compound; space group; system; functional; remark; result
AlAs5B2Ga2; R3m; cadmium dopant on a gallium site (site 2 of 2), on 1 of 6 sublattice sites; PET-OMat-S (machine-learned potential); -; energy of substitution 1.18 eV
AgInPtSc; -; (110)-oriented film, approximately 12 Å thick, with Au on the outermost Ag sites; MS0; doubtful; density of states within about 0.2 eV of the Fermi energy 0.467 states/eV per atom
cubic barium silicide; -; strontium dopant on a barium site, on 1 of 16 sublattice sites; r2SCAN+D3(BJ)-ATM; -; energy of substitution 0.05 eV
PdRhSe3; R-3; -; r2SCAN+SOC; -; density of states within about 0.4 eV of the Fermi energy 0.526 states/eV per atom
Pd7V5 (100) surface; C2/m; thickness t = 12.2 Å; DFT (LDA); doubtful: it includes the strain energy of another functional's geometry; surface energy 2.74 J/m²
W2Cr2CN3; P-6m2; Mo substituting for W, 5.56% Mo; DFT (PBEsol); -; density of states within about 0.4 eV of the Fermi energy 0.542 states/eV per atom
In3Te; R-3m; (11-20) surface, 8.2 Å film; HSE03+SOC; doubtful: it includes the strain energy of another functional's geometry; surface energy 0.28 J/m²
LuPd2Si; Pnma; -; SevenNet-l3i5 (machine-learned potential); -; ΔE_f -0.99 eV per atom
AsGa2In2Sb3 (11-20) surface; P3m1; thickness t = 11.0 Å; hybrid DFT (HSE06); doubtful: it includes the strain energy of another functional's geometry; surface energy 0.30 J/m²
CuFe5Ni6; Cmmm; -; SevenNet-l3i5 (machine-learned potential); -; ΔE_f -0.06 eV per atom
La2O6SnSr; P21/c; aluminum dopant on a tin site, on 1 of 4 sublattice sites; BLYP; doubtful: it includes the strain energy of another functional's geometry; energy of substitution -2.54 eV
HfSiW; Pnma; neutral vacancy on the tungsten sublattice, 24-atom simulation cell; vdW-DF3-opt2; -; density of states within about 0.4 eV of the Fermi energy 0.385 states/eV per atom
CdMgPt3Si; R3m; -; SevenNet-0 (machine-learned potential); -; ΔE_mix vs. R-3m Mg2Pt3Si and R-3m Cd2Pt3Si -12.95 meV per atom
Ni2TeY2 (11-20) surface; P-6m2; thickness t = 6.0 Å; r2SCAN+rVV10; -; surface energy 1.37 J/m²
Fe6MnNi7; P4/mmm; -; hybrid DFT (HSE06); doubtful: it includes the strain energy of another functional's geometry; ΔE_f -0.09 eV per atom
BaSb2Th; R-3m; -; DFT (PBEsol); -; ΔE_f -1.01 eV per atom
AsGa6N2P3; P3m1; -; hybrid DFT (HSE06); -; calculated highest occupied to lowest unoccupied eigenvalue gap 0.000 eV
Pt2AgSe4; P2/m; neutral Ag vacancy, 28-atom cell; DFT (r2SCAN); -; "average outward displacement of the defect's nearest neighbors -0.029 Å; displacement d_max of the most displaced host atom 0.164 Å"
Ca2PdPt (110) surface; Fm-3m; thickness t = 4.9 Å; r2SCAN+SOC; -; surface energy 0.80 J/m²
Co2Se3Ti; P21/m; -; GAM; doubtful: it includes the strain energy of another functional's geometry; ΔE_f -0.27 eV per atom
Au2CuSn3 (010) surface; Cmcm; thickness t = 11.2 Å; DFT (PBEsol); doubtful; work function 4.33 eV
AuGa3Ti4; P4/mmm; tin dopant on a gallium site (site 2 of 2), on 1 of 12 sublattice sites; DFT (PBEsol); -; energy of substitution 0.59 eV
Ag4Si; P-421c; -; HSEsol; -; calculated electronic band gap 0.00 eV
PtGeS; Pca21; (100) surface, 11.7 Å film; DFT (LDA); -; CBM depth below vacuum 5.13 eV